Calculated properties

| Formula | Symmetry | System | Theory | Surface energy [J/m2] |
|---|---|---|---|---|
| (11-20) Mg2LaZn2Sn2 surface | R-3m, No. 166 | 11.7-Å-thick slab | r2SCAN | 0.66 |